DFT results

Q: What does LAK on r2SCAN geometries give for a Zn atom (bonded to 4 O; 3.66 Å from the defect) at an O vacancy (charge +2; the missing O was bonded to 2 Ga and 1 Zn; nearest metals Ga at 2.1 Å, Zn at 2.2 Å, Ga at 2.6 Å, Zn at 3.0 Å and In at 3.2 Å) in amorphous InGaZnO4 (remark: such values missed their lab check; a learned potential made the glass)?
A: The ⁶⁷Zn quadrupolar coupling constant C_Q is -19.9 MHz.